RPBE + Boltzmann transport run on Co2 Hf1 Si2 (I4/mmm) (remark: the same calculation in r2SCAN missed its lab check) finished: phonon-limited resistivity at 295 K (along a) = 21.0 μΩ cm, phonon-limited resistivity at 295 K (along c) = 8.50 μΩ cm, phonon-limited resistivity at 295 K (averaged over directions) = 14.1 μΩ cm
PBEsol + Boltzmann transport with electron-phonon scattering run on Au1 Y1 (Cmcm), b > c > a (remark: the same calculation in r2SCAN missed its lab check) finished: phonon-limited resistivity at 295 K (along a) = 24.3 μΩ cm, phonon-limited resistivity at 295 K (along b) = 32.6 μΩ cm, phonon-limited resistivity at 295 K (along c) = 26.1 μΩ cm, phonon-limited resistivity at 295 K (from the conductivity's mean over directions) = 27.2 μΩ cm, electron mean free path at 295 K, as ρλ over the phonon-limited resistivity = 5.57 nm
CCSD(T)//ωB97X-D3(BJ) run on gas-phase dissociative ionization e⁻ + As(iPr)Cl2 → AsCl2 + iPr⁺ + 2 e⁻ (remark: not checked against measurements) finished: thermochemical threshold energy at 0 K = 9.98 eV
harmonic transition-state theory on RPBE//rev-vdW-DF2 run on the reaction CH2CHC* → CHCHC* + H* on N/Ti-terminated TiN(100) finished: log10 of the forward rate constant in s⁻¹ (200 °C) = -0.1, log10 of the forward rate constant in s⁻¹ (300 °C) = 2.1, log10 of the forward rate constant in s⁻¹ (400 °C) = 3.8, log10 of the backward rate constant in s⁻¹ (300 °C, per site at unit coverages) = 9.3